1. CuAl3Sb2Te2 (P-4m2), (118) surface: DFT (r2SCAN) γ_surf 0.53 J/m^2
2. Zn2SbAs (Pca2_1, #29): r2SCAN+rVV10 magnetization M 0.00 Bohr magnetons per atom
3. Ag3Pb2Sn3P6 (I-43m): hybrid DFT (HSE06) calculated energy gap 1.30 eV
4. MgPdS2 (C2/m, #12): DFT-LDA E_form -0.87 eV per atom
5. NdAg3As (P4/nmm, #129): BEEF-vdW mean atomic volume 23.3 Å^3/atom
6. InAlSb2(110) (I-42d, #122): r2SCAN+rVV10 γ_surf 0.64 J/m^2
7. AuBiSb (P2_13, #198): r2SCAN+rVV10 magnetization M 0.00 Bohr magnetons per atom
8. TlOH (R3m, #160): optB86b-vdW magnetization M 0.00 Bohr magnetons per atom